PBEsol gives the band of the torsion of OH bonded to Si (one mode per cell) at the reacting site before the step Hf-O-H* + SiH(NMe2)3 → Hf-O-SiH(NMe2)2* + HNMe2 (earlier: HfCl4 binds at O-H and loses Cl as HCl, then H2O replaces the grafted group's Cl with OH, releasing HCl (three times)) on Q³ α-cristobalite SiO2(101) surface (4.9 SiOH nm⁻²) (cell area 1.6 nm²) (remark: such values missed their lab check in r2SCAN+rVV10) a harmonic normal-mode frequency of 870 1/cm.